Simulation summary

Calculations on Na₂ThSb₂ in P-3m1 with PBEsol yield a formation energy of -0.59 eV per atom.

With HSE06+BSE, we obtain for YGeNO2 in Imma a refractive index at 589 nm with excitons of 2.404.

Calculations on Ba₂Sr₂Ti₂Te₇Se in P1 (under 4 GPa pressure) with r2SCANh yield a calculated band gap of 1.26 eV.

With HSE06, we obtain for SrPb₂O₂Cl₂ in C2/m a calculated smallest direct gap of 3.489 eV.

Calculations on Cu₂CdSiS₄ in I-42m with PBEsol yield a hole mass (harmonic mean over directions) of 0.491 m_e, a shear modulus (Hill average) of 30.98 GPa, a Young's modulus (Hill average) of 82.95 GPa, an elastic constant C11 of 115.0 GPa, an elastic constant C12 of 77.50 GPa and an elastic constant C13 of 70.99 GPa.

Calculations on TiTaPtAl₃ in Amm2 with PBEsol (remark: without LO-TO splitting) yield a highest zone-center phonon of 360 cm⁻¹.

With r2SCAN+D3(BJ), we obtain for Ba2SeH2 in I4/mmm (+1% biaxial strain in the (100) plane) an energy relative to the unstrained cell of 1.275 meV/atom and a mean in-plane stress, positive in tension of 0.844 GPa.

With LDA+SOC, we obtain for ZrPtSe₃Te in P3m1 a density of states within about 0.2 eV of the Fermi level of 0.234 states/eV per atom.